Simulation summary

Formula, Space group, Case, Method, Result
Hf2ZrTiSe8, P2, "sheet, 1 layer", LDA, electron affinity 5.55 eV
Sc2Pt5Zn, Pbam, "(100) surface, 11.1 Å film", PBEsol, work function 4.06 eV